Computed values

Calculations on MgZn₃O₄ [#139] with HSE yield a bulk modulus in HSE06 of 184 GPa, a shear modulus in HSE06 of 88 GPa and a Young's modulus in HSE06 of 228 GPa.
With HSE, we obtain for Mg8GeSi3O16 [P-4m2] a bulk modulus in HSE06 of 187 GPa, a shear modulus in HSE06 of 121 GPa and a Young's modulus in HSE06 of 298 GPa.
With HSE, we obtain for Mg4NiO5 [I4/m] a bulk modulus in HSE06 of 175 GPa, a shear modulus in HSE06 of 128 GPa and a Young's modulus in HSE06 of 309 GPa.
With HSE, we obtain for barium titanium borate [#163] a bulk modulus in HSE06 of 107 GPa, a shear modulus in HSE06 of 40 GPa and a Young's modulus in HSE06 of 107 GPa.
Calculations on Na₃AlSiO₄(CO₃) [#11] with HSE yield a bulk modulus in HSE06 of 83 GPa, a shear modulus in HSE06 of 35 GPa, a Young's modulus in HSE06 of 93 GPa and a Young's modulus over density of 32.5 GPa cm³/g.
With HSE, we obtain for Pb₅Ti₆SnO₁₈ [#99] (remark: relaxed again to a c axis 9% longer than its try's) a bulk modulus in HSE06 of 68 GPa, a shear modulus in HSE06 of 44 GPa and a Young's modulus in HSE06 of 108 GPa.
Calculations on Y₄InN₅ [#87] with HSE yield a bulk modulus in HSE06 of 172 GPa, a shear modulus in HSE06 of 113 GPa and a Young's modulus in HSE06 of 277 GPa.
Calculations on TiRu₂O₆ [#136] with HSE yield a bulk modulus in HSE06 of 269 GPa, a shear modulus in HSE06 of 117 GPa and a Young's modulus in HSE06 of 306 GPa.